Computed values

DFT (PBEsol) predicts that the MoCo2B4(001) surface [Immm] (film thickness 6.2 Å) has a work function of 5.17 eV.
DFT (PBE) gives the RuNiGe2(100) surface [Pmn21] (film thickness 7.9 Å) a work function of 4.56 eV.
r2SCAN meta-GGA predicts that the WCu5(10-10) surface [P6322] (film thickness 3.9 Å) has a work function of 4.12 eV.
DFT (PBEsol) gives a (10-10) film of Ta2NbP3 (about 10 Å thick ({11-20} on the underlying hexagonal axes), with W for the outermost Ta) a work function of 4.64 eV.
PBEsol+D3(BJ) gives a freestanding sheet of Sb2GaP2As [Cm] (2-layer-thick film) (remark: doubtful) a work function of 3.91 eV.
DFT (PBEsol) predicts that sulfur-site bismuth (next to 3 Rh) in a sheet of SbRhS4 (x_Bi = 12.5%) (remark: doubtful) has a work function of 5.27 eV.
DFT (PBEsol) gives the MnFe2Co(110) surface [P4mm] (film thickness 3.9 Å) a work function of 4.70 eV.
rSCAN predicts that a freestanding sheet of NbS2 [P-3m1] (4-layer-thick film) has a work function of 5.57 eV.
DFT (PBE) gives the GeAlAsSe(110) surface [P4/mmm] (film thickness 8.2 Å) a work function of 4.07 eV.
r2SCAN meta-GGA predicts that the LuNi2B2C(100) surface [I4/mmm] (film thickness 5.1 Å) has a work function of 4.28 eV.
DFT-LDA predicts that the (100) surface of TiSi [Cmmm] (3.6 Å film) has a work function of 3.90 eV.
r2SCAN meta-GGA predicts that a neutral Te vacancy (next to 3 P) in a sheet of AsPTe3 (30-atom cell) (remark: doubtful: the k-mesh, or the interpolation on it, may be too coarse) has a work function of 4.00 eV.
DFT (PBE) predicts that the Pd4ZnAl(100) surface [Pmn21] (film thickness 4.1 Å) has a work function of 4.53 eV.
DFT (PBEsol) gives the ordered NiGe0.5Si0.5(010) surface [P21/m] (film thickness 3.4 Å) a work function of 4.63 eV.
DFT (PBEsol) predicts that the FeCo2(001) surface [I4/mmm] (film thickness 10.6 Å) has a work function of 4.71 eV.
DFT (PBE) gives the HfTi2(100) surface [C2/m] (film thickness 5.3 Å) a work function of 3.43 eV.